First-principles data

r2SCAN on an unrelaxed geometry taken from a crystal run on gaseous FePb2(hfac)6, from the crystal with space group P-1, 1 formula unit per primitive cell, an ordered model of a disordered crystal finished: energy of the S = 1 state relative to the S = 2 state = 82 kJ/mol, energy of the S = 0 state relative to the S = 2 state = 134 kJ/mol